compound  case  functional  remark  result
α-cristobalite SiO2(101) with 4.9 NH2/nm²  reaction N-H* + Si2Cl6 → N-Si(SiCl3)Cl2* + HCl (first ligand exchange; SiCl3 = trichlorosilyl), slab model with a 1.63 nm² lateral cell  r²SCAN+rVV10  the surface is metastable, as it has a lower form  ZPE contribution to the surface reaction barrier Ea, referenced to the adsorbed reactant -0.11 eV; ZPE correction to the apparent activation barrier, measured from the separated reactants -0.03 eV; ΔE_ZPE of adsorption, prior to reaction 0.08 eV; change in the reaction energy on including ZPE, for separated reactants going to separated products -0.13 eV
F on O's site in amorphous InGaZnO4 of low density (5.24 g/cm³)  at an O site originally bonded to Zn at 1.99 Å, Zn at 2.00 Å, In at 2.05 Å, In at 2.16 Å  HSE06 (relaxed in HSE06)  a learned potential made the glass; not checked against measurements; one site in one model  energy change on filling the oxygen vacancy from ½F2 (charge 0 before and +1 after, Fermi level at the conduction band edge, negative if favourable) -3.64 eV; energy change on filling the oxygen vacancy from ½F2 (charge +2 before and +1 after, Fermi level at the conduction band edge, negative if favourable) -4.18 eV